We ran r²SCAN on LiYbGaF6 [P-31c] and found that its number of 5d electrons per ytterbium atom in filled states is 0.6, its mean energy of the filled ytterbium 5d states measured from the Fermi level is -9.10 eV, its number of 4f electrons per ytterbium atom in filled states is 13.9, its mean energy of the filled ytterbium 4f states measured from the Fermi level is -0.05 eV, its number of 4s electrons per gallium atom in filled states is 0.4 and its mean energy of the filled gallium 4s states measured from the Fermi level is -11.97 eV. We ran r²SCAN on ScRh2Bi [Fm-3m] and found that its number of 6p electrons per bismuth atom in filled states is 3.3 and its mean energy of the filled bismuth 6p states measured from the Fermi level is -4.62 eV.